Computed values

Q: What does ωB97X-D3(BJ) give for the transition state of the gas-phase oxidative addition Ru(C6H6) + PH3 → RuH(C6H6)(PH2) (singlet path)?
A: The distance between the P and H atoms of the bond being broken is 1.46 Å, the Mayer bond order for the P-H bond being cleaved is 0.84, the forming Ru–P bond length is 2.14 Å, the Mayer bond order of the forming Ru-P bond is 1.15, the forming Ru–H bond length is 2.24 Å and the Mayer bond order of the forming Ru-H bond is 0.14.